First-principles data

* Ta substituting for Si at the (011) twin boundary in C54 TiSi2, 0.88 solute atoms per nm², with a the shortest axis and c the longest: r2SCAN (remark: not checked against measurements) segregation energy relative to the equivalent site in bulk TiSi2 (negative if bound), most stable site -0.11 eV